{"formula": "MgAg2GeTeS3", "sg": "Cc", "xc": "LDA", "remark": "doubtful: it includes the strain energy of another functional's geometry", "energy of mixing from Ag2MgGeS4 and Ag2MgGeTe4 in the Ama2 structure [meV/atom]": 13.14}